Calculated properties

With r2SCAN meta-GGA, we obtain for Ba1 K1 P2 Pt2 (P-3m1, trigonal) a mass density of 7.22 g cm⁻³, an energy relative to competing phases of 132 meV per atom, a cohesive energy per atom of 4.40 eV/atom and a density of states at the Fermi energy of 0.65 per eV per atom. With optB86b-vdW, we obtain for β-SnS (Cmcm) a mass density of 5.23 g cm⁻³ and an energy relative to competing phases of 11 meV per atom. In experiments on SnS (herzenbergite, Pnma), the density is 5.22 g/cm³. Calculations on Ca5 Ga5 H2 Si3 (R3m, rhombohedral) with r2SCAN meta-GGA yield a mass density of 3.45 g cm⁻³, an energy relative to competing phases of 37 meV per atom, a cohesive energy per atom of 3.43 eV/atom and a density of states at the Fermi energy of 0.31 per eV per atom. With DFT (PBEsol), we obtain for Cd1 N1 Sc3 (Pm-3m, cubic) a mass density of 5.03 g cm⁻³ and a density of states at the Fermi energy of 0.39 per eV per atom. With r2SCAN meta-GGA, we obtain for In1 Pd2 Y2 (Cmmm, orthorhombic) a mass density of 7.45 g cm⁻³, an energy relative to competing phases of 26 meV per atom, a cohesive energy per atom of 4.66 eV/atom and a density of states at the Fermi energy of 0.46 per eV per atom. Calculations on Ca2SnPBr5 (P3m1) with r2SCAN+rVV10 yield a mass density of 3.72 g cm⁻³ and a cohesive energy per atom of 3.71 eV/atom. Calculations on Nb1 Ni2 P16 Ti1 (P312, trigonal) with r2SCAN meta-GGA yield a mass density of 4.10 g cm⁻³, a cohesive energy per atom of 4.10 eV/atom and a density of states at the Fermi energy of 0.316 per eV per atom. Calculations on Mg1 Pt1 (P4/mmm, tetragonal) with DFT (PBEsol) yield a mass density of 11.88 g cm⁻³ and a density of states at the Fermi energy of 0.21 per eV per atom. With r2SCAN meta-GGA, we obtain for H2 Ni1 O2 (P4_12_12, tetragonal) a mass density of 4.34 g cm⁻³, an energy relative to competing phases of 22 meV per atom and a cohesive energy per atom of 4.08 eV/atom. Experimentally, H2 Ni1 O2 (β, P-3m1) has a density of 3.97 g/cm³. With r2SCAN meta-GGA, we obtain for Ba1 Mg1 Sn1 (P4/nmm, tetragonal) a mass density of 4.67 g cm⁻³, an energy relative to competing phases of -89 meV per atom, a cohesive energy per atom of 3.03 eV/atom and a density of states at the Fermi energy of 0.09 per eV per atom. Calculations on Bi1 O4 Ta1 (P2_1, monoclinic) with r2SCAN+D3 yield a mass density of 9.20 g cm⁻³. Measurements on Bi1 O4 Ta1 (phase not stated) find a density of 9.149 g/cm³ (from XRD lattice parameters). With r2SCAN meta-GGA, we obtain for Li2 N3 Sc1 Zr1 (R3m, rhombohedral) a mass density of 4.33 g cm⁻³, an energy relative to competing phases of 24 meV per atom and a cohesive energy per atom of 5.43 eV/atom. Calculations on Cd2 F6 Si1 (R3m, rhombohedral) with r2SCAN meta-GGA yield a mass density of 3.68 g cm⁻³, an energy relative to competing phases of 105 meV per atom and a cohesive energy per atom of 3.98 eV/atom. With rev-vdW-DF2, we obtain for I6 Pb1 Th1 (P312, trigonal) a mass density of 5.51 g cm⁻³ and an energy relative to competing phases of 13 meV per atom. With r2SCAN+rVV10, we obtain for Au1 Bi1 K2 (P6_3/mmc, hexagonal) a mass density of 6.15 g cm⁻³, an energy relative to competing phases of 84 meV per atom, a cohesive energy per atom of 2.45 eV/atom and a density of states at the Fermi energy of 0.05 per eV per atom. With r2SCAN+rVV10, we obtain for Cs2 Mo1 O2 S2 (C2/c, monoclinic) a mass density of 3.95 g cm⁻³, an energy relative to competing phases of -8 meV per atom and a cohesive energy per atom of 4.54 eV/atom. Calculations on Rh1 Sb2 (Pa-3, cubic) with r2SCAN meta-GGA yield a mass density of 8.64 g cm⁻³, an energy relative to competing phases of 141 meV per atom, a cohesive energy per atom of 3.87 eV/atom and a density of states at the Fermi energy of 0.75 per eV per atom. When Rh1 Sb2 (P21/c) is measured, the density is 8.89 g/cm³ (X-ray density). With r2SCAN meta-GGA, we obtain for Rb3AgPdO4 (C2/m) a mass density of 5.06 g cm⁻³, an energy relative to competing phases of 15 meV per atom and a cohesive energy per atom of 3.30 eV/atom. With DFT (PBEsol), we obtain for Mg1 Rh4 Y1 (P6_3mc, hexagonal) a mass density of 8.86 g cm⁻³ and a density of states at the Fermi energy of 0.55 per eV per atom. With r2SCAN+rVV10, we obtain for K1 Mo3 O9 (Cm, monoclinic) a mass density of 5.13 g cm⁻³, a cohesive energy per atom of 5.50 eV/atom and a density of states at the Fermi energy of 0.073 per eV per atom. Calculations on CsCl-type TiRu with r2SCAN meta-GGA yield a mass density of 8.58 g cm⁻³, a cohesive energy per atom of 6.33 eV/atom and a density of states at the Fermi energy of 0.226 per eV per atom. With DFT (PBE), we obtain for ThIrAs (P63/mmc) a mass density of 12.96 g cm⁻³, an energy relative to competing phases of -43 meV per atom, a cohesive energy per atom of 6.59 eV/atom and a density of states at the Fermi energy of 0.37 per eV per atom. Calculations on Pd3 Sr1 Zn2 (P6/mmm, hexagonal) with DFT (PBEsol) yield a mass density of 8.34 g cm⁻³ and a density of states at the Fermi energy of 0.28 per eV per atom. Calculations on Ga1 H5 Sr1 (R32, rhombohedral) with r2SCAN meta-GGA yield a mass density of 3.51 g cm⁻³ and a cohesive energy per atom of 2.61 eV/atom.